Simulation summary

With DFT (PBEsol), we obtain for MnFe3Co2Ni2 (space group C222) (remark: doubtful) an average distance between Fe and its 12 nearest neighbours of 2.466 angstrom.